Simulation summary

formula, space group, method, remark, energy of mixing from FeRh4ZnPb2 and FeRh4ZnSn2 in the P4/mmm structure [meV/atom]
tetragonal Fe2Rh8Zn2SnPb3, "I4/mmm, no. 139", BEEF-vdW, doubtful: it includes the strain energy of another functional's geometry, 2.829